First-principles data

Q: What does r2SCAN+rVV10 give for KAuF4 (space group P4/mmm)?
A: The density of states within about 0.2 eV of the Fermi level is 0.155 states/eV per atom.

Q: What does DFT (PBEsol) give for orthorhombic B$_5$N$_4$Sb (space group Imm2)?
A: The density of states within about 0.2 eV of the Fermi level is 0.186 states/eV per atom.

Q: What does r2SCAN meta-GGA give for Co3Pd2 (space group P4/mmm)?
A: The density of states within about 0.2 eV of the Fermi level is 0.703 states/eV per atom, the spin polarisation near the Fermi level is -59.98 %, the shear modulus (Hill average) is 55.28 GPa, the Young's modulus (Hill average) is 151.6 GPa, the elastic constant C11 is 366.8 GPa and the elastic constant C12 is 76.10 GPa.

Task: estimate the DFT (PBEsol) result for monoclinic HfNi$_3$Si$_4$ (space group Pm) (-1.5% biaxial strain in the (010) plane).
Answer: density of states within about 0.2 eV of the Fermi level 0.392 states/eV per atom, energy relative to the unstrained cell 5.010 meV/atom and mean in-plane stress, positive in tension -3.939 GPa

Task: estimate the DFT (PBEsol) result for cubic TiMoMn$_4$ (space group F-43m) (-1.6% biaxial strain in the (001) plane) (remark: doubtful: the average over energy may be far from the value at the Fermi level itself, and can even change the other way).
Answer: density of states within about 0.2 eV of the Fermi level 1.539 states/eV per atom

Q: What does optB86b-vdW give for rhombohedral Co$_4$ZnGa$_3$ (space group R-3m)?
A: The density of states within about 0.2 eV of the Fermi level is 0.339 states/eV per atom.

Q: What does r2SCAN meta-GGA give for tetragonal YLu$_2$Hg$_3$ (space group P4/mmm)?
A: The density of states within about 0.2 eV of the Fermi level is 0.637 states/eV per atom.

Q: What does r2SCAN+SOC give for cubic AlRuO$_3$ (space group Pm-3m) (remark: doubtful)?
A: The density of states within about 0.2 eV of the Fermi level is 0.720 states/eV per atom.

Q: What does DFT (PBEsol) give for monoclinic VSnPtTe$_6$ (space group Cm)?
A: The density of states within about 0.2 eV of the Fermi level is 0.658 states/eV per atom, the spin polarisation near the Fermi level is 24.53 % and the largest spin moment on one atom is 1.349 μB.

Q: What does r2SCAN+rVV10 give for orthorhombic Mo$_3$Rh$_4$Co (space group Cmm2)?
A: The density of states within about 0.2 eV of the Fermi level is 1.024 states/eV per atom.

Q: What does WC give for ScC2 (space group C2/m)?
A: The density of states within about 0.2 eV of the Fermi level is 0.108 states/eV per atom.

Q: What does r2SCAN meta-GGA give for tetragonal SmSeF (space group P4/nmm)?
A: The density of states within about 0.2 eV of the Fermi level is 0.863 states/eV per atom, the spin polarisation near the Fermi level is 86.48 % and the largest spin moment on one atom is 5.049 μB.

Q: What does HSE06 hybrid DFT give for tetragonal Sr$_4$CaCu (space group P4/mmm) (remark: doubtful)?
A: The density of states within about 0.2 eV of the Fermi level is 0.949 states/eV per atom.

Q: What does DFT (PBEsol) give for monoclinic La$_3$Zn$_2$Hg$_4$ (space group C2/m) (on the lattice of La3Zn2In4)?
A: The density of states within about 0.2 eV of the Fermi level is 0.968 states/eV per atom.

Task: estimate the DFT (PBEsol) result for orthorhombic MnAg$_5$ (space group Amm2) (remark: not the ground state).
Answer: density of states within about 0.2 eV of the Fermi level 0.417 states/eV per atom, spin polarisation near the Fermi level -26.57 % and largest spin moment on one atom 4.011 μB

Q: What does HSE06 hybrid DFT give for monoclinic SnGePb$_4$ (space group Cm)?
A: The density of states within about 0.2 eV of the Fermi level is 0.169 states/eV per atom.

Q: What does LAK give for rock-salt TiC (space group Fm-3m) (+1% uniaxial strain along [110])?
A: The density of states within about 0.2 eV of the Fermi level is 0.119 states/eV per atom.

Task: estimate the LDA (VWN) result for TaPt2Al5 (space group I4/mmm) (on the lattice of TaNi2Al5).
Answer: density of states within about 0.2 eV of the Fermi level 0.388 states/eV per atom

Task: estimate the HSE12 result for MoN (space group P63/mmc) (+4.5% shear strain between [0001] and [11-20]).
Answer: density of states within about 0.2 eV of the Fermi level 0.252 states/eV per atom, energy relative to the unstrained cell 17.41 meV/atom and shear stress 12.51 GPa

Task: estimate the rev-vdW-DF2 result for orthorhombic Mo$_3$C$_2$ (space group Cmcm) (on the lattice of Fe3C2).
Answer: density of states within about 0.2 eV of the Fermi level 0.328 states/eV per atom

Q: What does WC give for rhombohedral SrMg$_2$Au$_2$Al$_2$ (space group R-3m)?
A: The density of states within about 0.2 eV of the Fermi level is 0.525 states/eV per atom.

Q: What does vdW-DF2 give for rhombohedral Ag$_3$Cu$_3$Al (space group R3m)?
A: The density of states within about 0.2 eV of the Fermi level is 0.266 states/eV per atom.

Task: estimate the r2SCAN meta-GGA result for tetragonal ZrAg$_6$Al (space group P4/mmm).
Answer: density of states within about 0.2 eV of the Fermi level 0.340 states/eV per atom, elastic constant C11 176.7 GPa, elastic constant C12 35.90 GPa, elastic constant C13 95.15 GPa, elastic constant C33 158.7 GPa and elastic constant C44 43.96 GPa

Task: estimate the vdW-DF3-opt1 result for trigonal Zr$_2$TiS$_2$Se$_4$ (space group P3m1) (+1% biaxial strain in the (0001) plane).
Answer: density of states within about 0.2 eV of the Fermi level 0.143 states/eV per atom

Q: What does vdW-DF give for orthorhombic Ru$_4$CoNi$_3$ (space group Imm2) (at 20 GPa)?
A: The density of states within about 0.2 eV of the Fermi level is 1.093 states/eV per atom, the spin polarisation near the Fermi level is -6.42 % and the largest spin moment on one atom is 0.728 μB.

Task: estimate the r2SCAN meta-GGA result for rhombohedral Pt$_4$GeTe$_5$ (space group R-3m) (+1.2% biaxial strain in the (11-20) plane).
Answer: density of states within about 0.2 eV of the Fermi level 0.464 states/eV per atom, energy relative to the unstrained cell 3.208 meV/atom and mean in-plane stress, positive in tension 1.892 GPa

Q: What does r2SCAN meta-GGA give for orthorhombic Sn$_3$SiC (space group Ima2) (at 1 GPa) (remark: doubtful)?
A: The density of states within about 0.2 eV of the Fermi level is 0.286 states/eV per atom.

Q: What does MS2 give for hexagonal TiN (space group P-6m2)?
A: The density of states within about 0.2 eV of the Fermi level is 0.530 states/eV per atom, the mean Fermi velocity is 2.952 10⁵ m/s, the spin polarisation near the Fermi level is 42.77 % and the largest spin moment on one atom is 0.415 μB.

Task: estimate the DFT-LDA result for hexagonal AuCuIn$_2$ (space group P-6m2).
Answer: density of states within about 0.2 eV of the Fermi level 0.395 states/eV per atom

Task: estimate the vdW-DF-cx result for inverse perovskite La$_3$InN (+4.5% biaxial strain in the (001) plane).
Answer: density of states within about 0.2 eV of the Fermi level 0.549 states/eV per atom, energy relative to the unstrained cell 46.37 meV/atom and mean in-plane stress, positive in tension 5.715 GPa

Task: estimate the HSE06 hybrid DFT result for orthorhombic Mg$_2$CdY$_3$Cu$_3$ (space group Amm2) (-2.25% biaxial strain in the (001) plane).
Answer: density of states within about 0.2 eV of the Fermi level 0.630 states/eV per atom, energy relative to the unstrained cell 7.158 meV/atom and mean in-plane stress, positive in tension -2.308 GPa

Q: What does TM give for monoclinic Sn$_2$NbTe$_4$ (space group C2/m)?
A: The density of states within about 0.2 eV of the Fermi level is 0.549 states/eV per atom.